transition-state theory on HSE06-D3(BJ)//r2SCAN+rVV10 gives the reaction O-H* + MoCl5 → O-MoCl4* + HCl at a full inhibitor layer of ethanol (bound by EtOH + OH* → C2H5O* + H2O; 3.4 per nm²) on amorphous SiO2 with 4.1 OH per nm² (1.45 nm² cell, gas at 10 Pa) (remark: not checked against measurements; one patch of a glass that a learned potential made; other bonds change too; the slab has a lower form; with estimated vibrations) a log10 of the site-normalized net reaction rate in s⁻¹ at 250 °C, with competing channels neglected of -12.5, a log10 of the site-normalized net reaction rate in s⁻¹ at 400 °C, with competing channels neglected of -9.8 and a log10 of the site-normalized net reaction rate in s⁻¹ at 550 °C, with competing channels neglected of -8.1.